{"formula": "1L-GaGeTe/1L-MoSeS", "xc": "r²SCAN+rVV10", "binding energy E_b [meV Å⁻²]": 15.3, "interface spacing [Å]": 3.58, "potential step due to the interface dipole [eV]": -0.162}
{"formula": "1L-CaI₂/1L-Bi₂Te₂Se", "xc": "r²SCAN+rVV10", "binding energy E_b [meV Å⁻²]": 9.65, "interface spacing [Å]": 3.80, "potential step due to the interface dipole [eV]": -0.0814}
{"formula": "1L-ZrS₂/1L-Mo₀.₂₅W₀.₇₅Se₂", "xc": "r²SCAN+rVV10", "binding energy E_b [meV Å⁻²]": 15.7, "interface spacing [Å]": 3.41, "potential step due to the interface dipole [eV]": 0.118}
{"formula": "1L-PtTeSe/1L-WTeSe", "xc": "r²SCAN+rVV10", "binding energy E_b [meV Å⁻²]": 16.4, "interface spacing [Å]": 3.43, "potential step due to the interface dipole [eV]": 0.130}
{"formula": "1L-WSi₂N₄/1L-In2Se3-oct", "xc": "r²SCAN+rVV10", "binding energy E_b [meV Å⁻²]": 16.8, "interface spacing [Å]": 3.41, "potential step due to the interface dipole [eV]": -0.536}
{"formula": "1L-PtSeS/1L-HgI₂", "xc": "r²SCAN+rVV10", "binding energy E_b [meV Å⁻²]": 10.5, "interface spacing [Å]": 3.51, "potential step due to the interface dipole [eV]": 0.0916}
{"formula": "1L-HfSeS/1L-PtS₂", "xc": "r²SCAN+rVV10", "binding energy E_b [meV Å⁻²]": 14.2, "interface spacing [Å]": 3.32, "potential step due to the interface dipole [eV]": -0.00984}
{"formula": "1L-InSe/1L-GaS", "xc": "r²SCAN+rVV10", "binding energy E_b [meV Å⁻²]": 11.9, "interface spacing [Å]": 3.47, "potential step due to the interface dipole [eV]": 0.0547}
{"formula": "1L-ZrNBr/1L-SiH", "xc": "r²SCAN+rVV10", "binding energy E_b [meV Å⁻²]": 8.64, "interface spacing [Å]": 2.78, "potential step due to the interface dipole [eV]": -0.0264}
{"formula": "1L-PbO/1L-MoSeTe", "xc": "r²SCAN+rVV10", "binding energy E_b [meV Å⁻²]": 13.0, "interface spacing [Å]": 3.89, "potential step due to the interface dipole [eV]": -0.0770}
{"formula": "1L-ZrNI/1L-ZrNCl", "xc": "r²SCAN+rVV10", "binding energy E_b [meV Å⁻²]": 13.6, "interface spacing [Å]": 3.56, "potential step due to the interface dipole [eV]": 0.0377}
{"formula": "1L-LaOBr/1L-In2Se3-down", "xc": "r²SCAN+rVV10", "binding energy E_b [meV Å⁻²]": 10.4, "interface spacing [Å]": 3.53, "potential step due to the interface dipole [eV]": -0.0488}
{"formula": "1L-MgI₂/1L-antimonene", "xc": "r²SCAN+rVV10", "binding energy E_b [meV Å⁻²]": 9.13, "interface spacing [Å]": 4.07, "potential step due to the interface dipole [eV]": -0.106}
{"formula": "HgI2 on ZrSe3", "xc": "r²SCAN+rVV10", "binding energy E_b [meV Å⁻²]": 10.9, "interface spacing [Å]": 3.62, "potential step due to the interface dipole [eV]": -0.0121}
{"formula": "1L-CdBr₂/1L-WTeSe", "xc": "r²SCAN+rVV10", "binding energy E_b [meV Å⁻²]": 12.7, "interface spacing [Å]": 3.53, "potential step due to the interface dipole [eV]": -0.0398}
{"formula": "1L-PbI₂/1L-PtSeS", "xc": "r²SCAN+rVV10", "binding energy E_b [meV Å⁻²]": 10.7, "interface spacing [Å]": 3.55, "potential step due to the interface dipole [eV]": -0.120}
{"formula": "BiOCl on MoO3", "xc": "r²SCAN+rVV10", "binding energy E_b [meV Å⁻²]": 8.16, "interface spacing [Å]": 2.93, "potential step due to the interface dipole [eV]": 0.0188}
{"formula": "1L-CdBr₂/1L-BiOBr", "xc": "r²SCAN+rVV10", "binding energy E_b [meV Å⁻²]": 9.98, "interface spacing [Å]": 3.49, "potential step due to the interface dipole [eV]": -0.0191}
{"formula": "1L-CF/1L-In2Se3-tet", "xc": "r²SCAN+rVV10", "binding energy E_b [meV Å⁻²]": 11.8, "interface spacing [Å]": 3.08}
{"formula": "1L-InOBr/1L-Mo₀.₅W₀.₅Se₂", "xc": "r²SCAN+rVV10", "binding energy E_b [meV Å⁻²]": 12.6, "interface spacing [Å]": 3.50, "potential step due to the interface dipole [eV]": -0.00465}
{"formula": "1L-GaGeTe/1L-SnS₂", "xc": "r²SCAN+rVV10", "remark": "unreliable, as it has next to no gap", "binding energy E_b [meV Å⁻²]": 12.4, "interface spacing [Å]": 3.68, "potential step due to the interface dipole [eV]": -0.0498}
{"formula": "1L-Mo₀.₂₅W₀.₇₅Se₂/1L-HfSe₂", "xc": "r²SCAN+rVV10", "binding energy E_b [meV Å⁻²]": 15.7, "interface spacing [Å]": 3.49, "potential step due to the interface dipole [eV]": -0.0808}
{"formula": "1L-Bi₂Te₂Se/1L-GeI₂", "xc": "r²SCAN+rVV10", "binding energy E_b [meV Å⁻²]": 11.5, "interface spacing [Å]": 3.74, "potential step due to the interface dipole [eV]": 0.0616}
{"formula": "1L-SrFI/1L-PdS₂", "xc": "r²SCAN+rVV10", "binding energy E_b [meV Å⁻²]": 11.0, "interface spacing [Å]": 3.52, "potential step due to the interface dipole [eV]": -0.0764}